Calculated properties

crystal, symmetry, theory, remark, result
Cd₂GeSiP₄, I4̄, r2SCAN, no self-trapped carrier was found, hole self-trapping energy 0.00 eV
ScB₃O₆, Ibam, r2SCAN, -, hole self-trapping energy 0.487 eV; depth of the self-trapped hole's level 2.29 eV
SmBi₃O₄Cl₄, P4mm, r2SCAN, -, hole self-trapping energy 0.236 eV; depth of the self-trapped hole's level 0.84 eV
RbNaSe₂O₇, P1̄, r2SCAN, -, hole self-trapping energy 1.018 eV; depth of the self-trapped hole's level 2.48 eV
Cd2GeSiAs4, I-4, r2SCAN, no self-trapped carrier was found, hole self-trapping energy 0.00 eV
Li2MgF4, P4122, r2SCAN, -, hole self-trapping energy 2.16 eV; depth of the self-trapped hole's level 5.31 eV; hole hopping barrier 0.134 eV
ThOTe, P4/nmm, r2SCAN+rVV10, no self-trapped carrier was found, hole self-trapping energy 0.00 eV
delafossite copper indium oxide, -, r2SCAN, no self-trapped carrier was found, hole self-trapping energy 0.00 eV
CdAlSbS, R3m, r2SCAN, no self-trapped carrier was found, hole self-trapping energy 0.00 eV
Rb3TaSe4, Pnma, r2SCAN+rVV10, -, hole self-trapping energy 0.09 eV; depth of the self-trapped hole's level 0.42 eV
orthorhombic BaCl2, Pnma, r2SCAN, -, hole self-trapping energy 1.078 eV; depth of the self-trapped hole's level 2.95 eV
AuScO₂, P6₃/mmc, r2SCAN, no self-trapped carrier was found, hole self-trapping energy 0.00 eV
K₅Br₄Cl, R3̄m, r2SCAN+rVV10, -, hole self-trapping energy 0.68 eV; depth of the self-trapped hole's level 2.43 eV; hole hopping barrier 0.262 eV
Ti₃GeO₈, P2/m, r2SCAN, -, hole self-trapping energy 0.14 eV; depth of the self-trapped hole's level 0.90 eV; depth of the level of a hole self-trapped on O 0.90 eV
cuprous thiocyanate, P6₃mc, r2SCAN, no self-trapped carrier was found, hole self-trapping energy 0.00 eV
In₂HfS₃, P2₁/m, r2SCAN+rVV10, no self-trapped carrier was found, hole self-trapping energy 0.00 eV
KCu₂NbS₄, Ama2, r2SCAN, no self-trapped carrier was found, hole self-trapping energy 0.00 eV
Ba₃OTe₂, P4/nmm, r2SCAN+rVV10, no self-trapped carrier was found, hole self-trapping energy 0.00 eV
thortveitite-type Sc2Ge2O7, C2/m, r2SCAN, -, hole self-trapping energy 1.42 eV; depth of the self-trapped hole's level 3.14 eV
YSc3O6, Ibca, r2SCAN, -, hole self-trapping energy 0.584 eV; depth of the self-trapped hole's level 1.69 eV
Li2ZnSnS4, Pc, r2SCAN+rVV10, no self-trapped carrier was found, hole self-trapping energy 0.00 eV
Mg₂AlAsN₄, P1, r2SCAN, -, hole self-trapping energy 0.383 eV; depth of the self-trapped hole's level 0.99 eV
stannite CuZn₂GaSe₄, I4̄2m, r2SCAN, no self-trapped carrier was found, hole self-trapping energy 0.00 eV
P₄O₇S, P1̄, r2SCAN+rVV10, -, hole self-trapping energy 0.633 eV; depth of the self-trapped hole's level 1.90 eV
BaAu₂S₂, I4₁/amd, r2SCAN+rVV10, no self-trapped carrier was found, hole self-trapping energy 0.00 eV
Mg₃Mo₂O₉, P2₁/m, r2SCAN, -, hole self-trapping energy 0.99 eV; depth of the self-trapped hole's level 2.17 eV; depth of the level of a hole self-trapped on O 2.17 eV
Cu₂ZnSiTe₄, I4̄, r2SCAN+rVV10, no self-trapped carrier was found, hole self-trapping energy 0.00 eV
Cu₂MgGeTe₄, I4̄2m, r2SCAN+rVV10, no self-trapped carrier was found, hole self-trapping energy 0.00 eV
Tl2Hg3Te4, C2/c, r2SCAN+rVV10, no self-trapped carrier was found, hole self-trapping energy 0.00 eV
tetragonal scheelite bismuth vanadium tetraoxide, I4₁/a, r2SCAN+rVV10, no self-trapped carrier was found, hole self-trapping energy 0.00 eV
magnesium germanium diarsenide, I4̄2d, r2SCAN, no self-trapped carrier was found, hole self-trapping energy 0.00 eV
GeSiO4, P3121, r2SCAN, -, hole self-trapping energy 0.803 eV; depth of the self-trapped hole's level 2.15 eV